Simulation summary

compound & space group & system & method & cleavage energy [J/m2] \\
\hline
HgPF6Br & P1 & sheet, 1 layer & HSE06+D3 & 0.33 \\
Hf2Sn3Se10 & C2/m, #12 & 2D form, number of layers: 1 & rVV10 & 0.37 \\
stibnite Sb2S3 & Pnma, #62 & 2D form, 2-layer & r2SCAN+D3(BJ) & 0.48 \\
VCl3 & P-31m & sheet, 2 layers & HSE06+D3 & 0.17 \\
MgS2C2O6F6 & R-3, #148 & 2D form, 2-layer & r2SCAN+D3(BJ) & 0.12 \\
rhombohedral Bi2Te3 & R-3m, #166 & 2D form, number of layers: 1 & r2SCAN+D3(BJ) & 0.32 \\
Zr2PS2 & R-3m & sheet, 2 layers & rVV10 & 0.43 \\
Sn2Te3 & Pnma, #62 & 2D form, number of layers: 1 & r2SCAN+rVV10 & 0.40 \\
SrH2S2 & P-3m1, #164 & 2D form, 2-layer & HSE06+D3 & 0.20 \\
PoBiBr & P3m1, #156 & 2D form, 2-layer & rVV10 & 0.52 \\
CdSn2I6 & C2/m & sheet, 1 layer & HSE06+D3 & 0.12 \\
MnS2O6F2 & P-3, #147 & 2D form, 2-layer & LDA+U & 0.29 \\